Q: What does HSE06 hybrid DFT give for the Ge vacancy (V_Ge) in cubic K4GeSe4 [P-43n] (site 6c at 0.25 0.5 0)?
A: The E(2+/1+) - E_VBM is 0.71 eV, the E_CBM - E(2+/1+) is 2.52 eV, the E(1+/0) - E_VBM is 1.40 eV, the E_CBM - E(1+/0) is 1.84 eV, the E(0/2-) - E_VBM is 2.19 eV and the E_CBM - E(0/2-) is 1.04 eV.

Q: What does r2SCAN meta-GGA give for the (100) surface of ErMoB4 [Pbam] (ending in B (out of ErMoB) over B, ErMo (out of ErMoB) and B) (remark: 4f levels left out)?
A: The mean tensile surface stress (τ_11 + τ_22)/2 is 0.9 N/m.